{"compound": "SrZn2In5", "space_group": "Immm", "method": "r²SCAN", "volume per atom [Å3/atom]": 24.9}
{"compound": "Ba8Sb5Br", "space_group": "I-4", "method": "r2SCAN+rVV10", "volume per atom [Å3/atom]": 40.4}
{"compound": "Cu2RhS4", "space_group": "#74", "method": "r²SCAN", "volume per atom [Å3/atom]": 16.7}
{"compound": "AgPdBrF2", "space_group": "Cmcm", "method": "r²SCAN", "volume per atom [Å3/atom]": 16.6}